Computed values

PW91 gives PdPt3SiGe3 (I4mm) (remark: doubtful: it includes the strain energy of another functional's geometry) a ΔH_mix relative to Pd4SiGe3 (I4mm) and Pt4SiGe3 (I4mm) of -2.772 meV/atom.